- ordered Sn0.25Ge0.625Si0.125 (P3m1), +3% axial strain in the [0001] direction: DFT (r2SCAN) computed band gap 0.00 eV
- Ba2ZnTe2F2 (P-4m2), +3.38% [001]/[100] shear strain: HISS computed band gap 2.70 eV
- MnFe2Sn3 (Cmmm): mBEEF computed band gap 0.00 eV
- Mn3AgN (P-4m2): hybrid DFT (HSE06) computed band gap 0.00 eV
- WTaC2 (P-3m1), at the lattice parameters of TiTaC2: hybrid DFT (HSE06) computed band gap 0.00 eV
- Ga2Al2N3P (Cmm2): hybrid DFT (HSE06) computed band gap 0.88 eV
- WMo2 (Cmme): OFR2 computed band gap 0.00 eV
- Cs2KNaOI2 (Immm), -1.2% (001) biaxial strain: hybrid DFT (HSE06) computed band gap 2.82 eV